DFT results

| formula | space group | system | experiment | theory | result |
|---|---|---|---|---|---|
| lutetium dodecaboride (LuB$_{12}$) | Fm-3m, #225 | - | density 4.867 g/cm³ (UB12 type) | PBEsol | density 4.965 g/cm³ |
| Ti3GaC | Pm-3m | -3% biaxial strain in the (001) plane | - | r2SCAN | density 5.505 g/cm³; average nearest-neighbor distance ⟨d$_{NN}$⟩ 2.195 Å; smallest first-neighbour distance of titanium 2.011 Å; longest Ti–neighbour distance in the first coordination sphere 2.101 Å; strain perpendicular to the (001) plane 1.353 % |
| CrGa | P4/nmm, #129 | - | - | r2SCAN | density 7.815 g/cm³; average nearest-neighbor distance ⟨d$_{NN}$⟩ 2.511 Å; lattice constant a 3.028 Å; length of lattice vector c 5.640 Å; Ga-site bond length averaged over the 14 nearest neighbours 2.767 Å |
| TaAu$_{2}$ | Immm, #71 | - | - | r2SCAN | density 18.53 g/cm³; average nearest-neighbor distance ⟨d$_{NN}$⟩ 2.807 Å; lattice constant a 2.936 Å; lattice constant b 4.152 Å; length of lattice vector c 8.451 Å; Au-site bond length averaged over the 12 nearest neighbours 2.898 Å |